## reaction SiH(SiH3)2-SiH3 + OH⁻ (Si-Si cleavage, aqueous, Si cluster model), 2 additional explicit H₂O, etchant at 1 mol L⁻¹, associative reaction path
ωB97M-V/C-PCM//B3LYP-D4 results
remark: this method missed its lab check
complexation free energy at 25 °C (reactant complex minus separated reactants): 37.0 kJ/mol
G_rel of the 1st TS (forming Si–O bond, 25 °C, zero at separated reactants): 30.0 kJ/mol
free energy of intermediate 1 (adduct) at 25 °C with respect to the separated reactants: 9.3 kJ/mol
ΔG(TS2, Si–Si cleavage) vs. separated reactants at 25 °C: 38.1 kJ/mol
second-intermediate free energy referenced to the free reactants (bond broken, entering group bonded to the centre, 25 °C): 23.3 kJ/mol
Gibbs energy ΔG of transition state 3 (hydrogen transfer step) with respect to infinitely separated reactants at 25 °C: 26.5 kJ/mol

## the gas-phase abstraction Ti(CH3CH(CH3)O)4 + OH → Ti(CH3CH(CH2)O)(CH3CH(CH3)O)3 + H2O
PW6B95-D3(BJ)//ωB97X-D3(BJ) results
remark: the same calculation in ωB97M-V missed its lab check on activation energies
doublet TS enthalpy relative to isolated reactants (T = 298 K): -28.0 kJ/mol

## missing silicon atom near the interface of amorphous SiO2 grown on amorphous InGaZnO4, at a depth of 1.8 Å in amorphous SiO2 from interface 1
TASK results
remark: one site in one model; a metastable level in HSE06; includes a wider rearrangement of the stack; the same calculation in HSE06 missed its lab check
(0/-1) charge transition level above the a-InGaZnO4 VBM: 0.93 eV

## reaction Al(iPr-amd)Cl2* → AlCl2* + iPr-amd* on Al-terminated Ni2Al3(10-11), iPr-amd: N,N'-diisopropylacetamidinate
optB88-vdW//rev-vdW-DF2 results
remark: this method puts whole depositions too far uphill
reaction energy E_rxn, non-interacting separate adsorbates: -0.43 eV

## the reaction AlH3Cl* → AlH3* + Cl* on Al/Ru-terminated RuAl(110)
harmonic transition-state theory on r2SCAN+rVV10//rev-vdW-DF2 results
remark: the same calculation in rev-vdW-DF2 missed its lab check on barriers; the saddle is mainly another motion than the bond's breaking; the slab's lower magnetic state isn't used
log10 of the rate constant of the forward reaction in s⁻¹ at 200 °C: 9.1
log10 of the rate constant of the forward reaction in s⁻¹ at 300 °C: 9.7
log10 of the rate constant of the forward reaction in s⁻¹ at 400 °C: 10.2
300 °C reverse rate constant per site at unit coverages, log10(k/s⁻¹): 7.2

## Lu2Ni2In in Cmmm, no. 65, with b the longer of the a and b axes
LAK results
remark: not checked against measurements
total Fermi surface area, summed over both spins: 23.3 Å⁻²
average carrier speed at the Fermi level: 6.23 ×10⁵ m/s
DOS at EF: 0.478 states/(eV atom)

## silylation channel of the gas-phase NiCl2 + SiHCl3 reaction leading to Ni(SiCl3)Cl + HCl
transition-state theory with Eckart tunneling on ωB97M-V//ωB97X-D3(BJ) (ωB97X-V for some structures) results
remark: not checked against measurements; needs a change of spin, so may be far slower; another path, which needs no crossing of spins, may set the rate
singlet-channel log₁₀[k∞(100 °C)/(cm³ molecule⁻¹ s⁻¹)]: -27.0
singlet-channel log₁₀[k∞(200 °C)/(cm³ molecule⁻¹ s⁻¹)]: -24.2
singlet-channel log₁₀[k∞(300 °C)/(cm³ molecule⁻¹ s⁻¹)]: -22.3
singlet-channel log₁₀[k∞(400 °C)/(cm³ molecule⁻¹ s⁻¹)]: -20.9

## palladium monosilicide (PdSi) in Pnma, no. 62, unsupported (100) film with a thickness of 1.12 nm, made, [010] transport at 300 K, 16 atomic layers, two Si-terminated surfaces with an as-cut outer Si–Pd interlayer distance of 0.97 Å
PBEsol + non-self-consistent spin-orbit coupling on rescaled r2SCAN geometries results
remark: not checked against measurements
ballistic conductance per unit width at E − EF = -0.2 eV: 6.86 G₀/nm
ballistic conductance per unit width at E − EF = -0.1 eV: 6.49 G₀/nm
ballistic conductance per unit width at E − EF = +0.1 eV: 5.66 G₀/nm
ballistic conductance per unit width at E − EF = +0.2 eV: 5.26 G₀/nm

## the reaction Rh(MeCp)* + H* → Rh* + MeCpH* on Rh(100), MeCpH: 1-methylcyclopentadiene
harmonic transition-state theory on optB88-vdW//rev-vdW-DF2 results
remark: the same calculation in rev-vdW-DF2 missed its lab check on barriers; a ligand is bound by another atom than usual; an adsorbate's ring lies on the surface, and has nearly left its metal; the saddle is only one stage's, and another may be higher; the barrier may be far too high, as the path may not begin at the reactant's lowest pose; DFT didn't follow the whole path
base-10 logarithm of the per-site forward rate constant in s⁻¹ at 200 °C and unit coverages: -2.2
base-10 logarithm of the per-site forward rate constant in s⁻¹ at 300 °C and unit coverages: 0.4
base-10 logarithm of the per-site forward rate constant in s⁻¹ at 400 °C and unit coverages: 2.3

## non-crystalline Ga2O3, Ga atom (bonded to 4 O; 3.36 Å from the defect) at interstitial H (charge -1; as a hydroxyl; nearest metals Ga at 2.5 Å, Ga at 2.5 Å, Ga at 2.7 Å, Ga at 2.9 Å and Ga at 3.1 Å)
LAK on r2SCAN geometries results
remark: such values missed their lab check; a learned potential made the glass; metals trap two of the electrons
⁷¹Ga QCC (C_Q): 19.4 MHz

## crystalline GaSb (F-43m) containing 6.25 C_Ga impurities per hundred Ga sites (1.1×10²¹ cm⁻³), neutral dopants in a periodic supercell, lattice constants fixed at the undoped r2SCAN+rVV10 values, without SOC
HSE06 on r2SCAN geometries results
remark: not checked against measurements; its carriers are neither clearly free nor bound
change in VBM energy due to doping, with the host atom cores as reference: -0.060 eV
spectral weight retained by the valence band edge: 93 %
C share of the VB edge: 1.3 %

## a-SiO2 with 4.1 surface OH sites per nm², band of the O-H stretch of OH bonded to Si (2 modes per cell) at the reacting site before the step O-H* + SiMe3(NC4H8) → O-SiMe2(NC4H8)* + CH4, 1.5 nm² per periodic cell
rev-vdW-DF2 results
remark: not checked against measurements; one small patch, and a learned potential made the glass
IR intensity per cell from the dynamic dipole normal to the surface: 100 km/mol

## aluminium nitride (AlN), complex formed by C incorporated on the N sublattice and C incorporated on the N sublattice (C_N–C_N), charge -1, spin 1/2, about Cs symmetry, nucleus: C with 4 Al at 1.91 to 1.96 Å, part of the defect, 2.99 Å from the atom with the most spin
DD-PBE0 on HSE06 geometries results
isotropic ¹³C hyperfine coupling constant: 43.6 MHz
anisotropic ¹³C HFC A_aniso (A∥ = A_iso + 2A_aniso): 34.1 MHz
local spin population from Voronoi analysis: 0.360 electrons

## threefold-coordinated N with a dangling bond (bonded to three Ga) near Si3N4/GaN interfaces on polar GaN faces, N-face GaN(000-1)/Si3N4, interface no. 2, 1.0 Å on the GaN side
TASK results
remark: one site in one model; a metastable level in HSE06; the defect moves or rebonds away from this site; a nearby site is lower; a lower state of another sort isn't counted; involves a charge at which the stack's own anions bond to each other; the same calculation in HSE06 failed its lab check on Si and SiC
+1/0 CTL relative to the GaN VBM: 1.07 eV

## TiAlN2 in I41/amd, He trapped at a vacancy of Ti, He next to 6 N, one Al atom moved from its own site to a site of Ti
r²SCAN results
remark: not checked against measurements; the lone vacancy reconstructs, with one Al atom moved from its own site to a site of Ti
ZPE-uncorrected E_bind(He_i–vacancy) with attraction taken as positive: 3.98 eV
vacancy trapping energy of interstitial helium with zero-point correction (positive when trapping is favorable): 4.03 eV

## SiCl4 adsorbed on Ru/Si-terminated CsCl-type RuSi(110) precovered with 12.3 F per nm², 0.97 nm² cell
rev-vdW-DF2 results
remark: the surface itself rearranges; the layer rearranges into a lower form than its reference; an adsorbed state may be short-lived; the layer has a lower arrangement that the search missed; may include a further rebuilding of the surface
maximum Cl–Si bond distance in the adsorbate: 2.04 angstrom

## InAl3P4 in P-43m, no. 215, Ta incorporated on the In sublattice (Ta_In), alloy with an ordered atomic arrangement
HSE06 results
Ta–P nearest-neighbour bond length for charge +2: 2.39 angstrom
Ta off-site displacement, q = +2: 0.03 angstrom
Ta–P nearest-neighbour bond length for charge +1: 2.42 angstrom
Ta off-site displacement, q = +1: 0.02 angstrom
Ta–P nearest-neighbour bond length for charge 0: 2.44 angstrom
Ta off-site displacement, q = 0: 0.01 angstrom

## otherwise unpassivated InAs(110) surface, reaction SH* → S* + H* (decomposition of an adsorbed fragment; the group's H moves to a surface As atom that is three or more bonds from its site, and its S atom bonds to a surface In atom that is two bonds from its site) at two bonded surface atoms (In-SH and As-H), in-plane supercell area 1.57 nm²
r2SCAN+rVV10 results
ZPE correction to Ea: -0.04 eV
ZPE(final state) − ZPE(initial state): -0.02 eV

## hydroxylated (001) surface of monoclinic HfO2 with 7.6 bridging OH per nm², one impact of a neutral 25 eV Ar atom, incident along the normal, aimed at a point 0.1 Å from the highest Hf atom, on a line that passes 1.83 Å from O at the top and 1.78 Å from O 0.3 Å below the top, slab at 0 K
r2SCAN+rVV10 on r2SCAN geometries results
remark: not checked against measurements; one trajectory, not a mean; too near zero to tell its sign
residual energy change ΔE (relaxed slab and departed species at rest minus unperturbed slab and free projectile): 0.03 eV

## alpha-quartz germanium(IV) oxide, complex formed by Hf incorporated on the Ge sublattice and an interstitial H atom (Hf_Ge–H_i), charge 0, spin 1/2, about C1 symmetry, nucleus: O with 1 H at 0.98 Å, 1 Hf at 2.02 Å and 1 Ge at 2.18 Å, 2.18 Å from the atom with the most spin
r2SCAN on HSE06 geometries results
remark: this charge is never the stable one
¹⁷O nuclear quadrupole coupling e²Qq/h: -5.75 MHz
local spin population from Voronoi analysis: 0.154 electrons

## monatomic hydrogen adsorbed on the Si-terminated (112) facet of tetragonal-phase WSi2 after adsorption of 12.9 oxygen atoms per square nanometer, slab cell with a surface area of 1.24 nm²
RPBE//rev-vdW-DF2 results
remark: the same calculation in rev-vdW-DF2 missed its lab check on clean surfaces; the surface itself rearranges; may include a further rebuilding of the surface
formation energy relative to H2(g): -0.31 eV
change in adsorption energy relative to the clean surface (positive = weaker binding): 0.21 eV

## carborundum (SiC) in P6_3mc, no. 186, cleavage along the (01-12) plane, 4H polytype, a corrugated cut whose sides interlock by 0.10 Å, with C outermost on one side and Si on the other
r²SCAN results
remark: may depend on the slab's thickness
unrelaxed W_sep at large separation: 8.925 J/m2

## aqueous oxidation of the Si(OH)2-Si back bond at an edge site of an H-capped Si10 cluster modelling silicon (100), by H2O2 with F⁻, multi-step oxidation pathway, 3 extra explicit waters, 1 mol L⁻¹ pre-associated etchant
ωB97M-V/SMD//B3LYP-D4 results
remark: this method missed its lab check
electronic energy change from the isolated reactants to the product complex: -574.9 kJ/mol

## vanadium(III) nitride (VN) in Fm-3m, no. 225, sheared along [1-10] on (110), cell otherwise free to relax
r²SCAN results
remark: this method missed its lab check; in r2SCAN the structure is unstable, or nearly so, even before it's strained; run without spin, though a magnetic state lies lower at the highest stress; earlier instabilities weren't tested
theoretical shear strength at the first true-stress peak: 29.7 GPa
ratio of ideal shear strength to shear modulus: 0.126

## reaction SiH3N(CH3)2* → N(CH3)2* + SiH3* on Si-terminated MnP-type RhSi(011) (axes b < a < c) precovered with 3.8 CH2CHCH2 per nm², slab cell with a surface area of 1.58 nm²
harmonic transition-state theory on RPBE//rev-vdW-DF2 results
remark: the layer has a lower arrangement that the search missed; the layer rearranges into a higher form than its reference, and a lower one may exist; any barrier to entering the layer is left out; only an estimate, as no saddle converged; may be too fast, as any rise to the separated fragments isn't counted
log10 of the probability of reaction per impinging gas molecule at 300 °C, provided the layer does not block it: -12.7

## ZrB2 in P6/mmm, Re on Zr's site, rich limits set by the pure elements or spontaneous vacancies, ignoring other compounds
optB86b-vdW on r2SCAN geometries results
remark: not checked against measurements; may not be converged with the cell's size
Re impurity formation energy in the Zr-rich limit, referenced to bulk Re: 3.94 eV
Re impurity formation energy in the B-rich limit, referenced to bulk Re: 0.78 eV

## bare Co(0001), ordered monolayer of the phosphonic acid C11H26NO3P (R-PO(OH)2 → RPO3H* + ½ H2, R = 11-aminoundecyl), 4.76 molecules per nm², 1 per cell
r2SCAN+rVV10 on rev-vdW-DF2 geometries results
remark: not checked against measurements; uncertain by about 0.2 μB
FM slab spin moment difference, coated minus uncoated: 0.3 μB per molecule

## 2-atom Re cluster on bare Ta-terminated θ-TaN(0001), putative global minimum, unreacted with the surface
r2SCAN+rVV10 results
remark: this method missed its lab check; the program warned about an electronic state; the slab's magnetism may be an artefact
binding energy per atom relative to isolated adatoms (positive = bound): -0.04 eV
energy to remove one atom from the cluster as an isolated adatom: -0.09 eV
per-atom energy with the bulk metal as zero: 1.06 eV
cluster binding energy per atom with respect to atoms in vacuum (> 0 if bound): 6.90 eV

## gallium mononitride (GaN), complex formed by In incorporated on the Ga sublattice and Zn incorporated on the Ga sublattice (In_Ga–Zn_Ga), μ_tot(q = 0) = 1 μB, μ_tot(q = -1) = 0 μB
HISS results
remark: such values missed their lab check
Franck–Condon energy EFC in final charge state 0, from the ground-state geometry of initial charge state -1: 0.55 eV
S (q = 0, from the q = -1 geometry): 17
effective vibrational quantum ħΩ at charge 0 along the generalized coordinate Q between charge states 0 and -1: 27 meV
Franck–Condon energy EFC in final charge state -1, from the ground-state geometry of initial charge state 0: 0.91 eV
S (q = -1, from the q = 0 geometry): 22
effective vibrational quantum ħΩ at charge -1 along the generalized coordinate Q between charge states 0 and -1: 38 meV

## baddeleyite (zirconium(IV) oxide), vanadium incorporated on the Zr sublattice, μ_tot(q = +1) = 0 μB, μ_tot(q = 0) = 1 μB
r²SCAN results
generalized coordinate change ΔQ, charge states +1/0: 2.95 amu^½ Å
largest shift in atomic position between the relaxed +1 and 0 charge states: 0.31 angstrom

## Si2H6(ads) → SiH3SiH2(ads) + H(ads) on Si-terminated NbSi2(10-12), CH3O-precovered at 7.8 nm⁻², slab cell with a surface area of 1.53 nm²
harmonic transition-state theory on optB88-vdW//rev-vdW-DF2 results
remark: the same calculation in rev-vdW-DF2 missed its lab check on clean surfaces' barriers; the surface itself rearranges; an adsorbed state may be short-lived; it may split as it lands; the barrier may be far too high, as the top wasn't joined to the reactant; no saddle, as the path falls straight to the products
log10 of the rate constant of the forward reaction in s⁻¹ at 200 °C: -4.0
log10 of the rate constant of the forward reaction in s⁻¹ at 300 °C: -1.7
log10 of the rate constant of the forward reaction in s⁻¹ at 400 °C: 0.0

## rutile titanium(IV) oxide in P4_2/mnm, no. 136, Re incorporated on the Ti sublattice (Re_Ti), μ_tot(q = +3) = 0 μB, μ_tot(q = +2) = 1 μB
DD-r2SCAN results
remark: depends on the cell's size; such values missed their lab check
Franck–Condon energy EFC in final charge state +3, from the ground-state geometry of initial charge state +2: 0.99 eV
S (q = +3, from the q = +2 geometry): 24
effective vibrational quantum ħΩ at charge +3 along the generalized coordinate Q between charge states +3 and +2: 35 meV
Franck–Condon energy EFC in final charge state +2, from the ground-state geometry of initial charge state +3: 0.96 eV
S (q = +2, from the q = +3 geometry): 25
effective vibrational quantum ħΩ at charge +2 along the generalized coordinate Q between charge states +3 and +2: 32 meV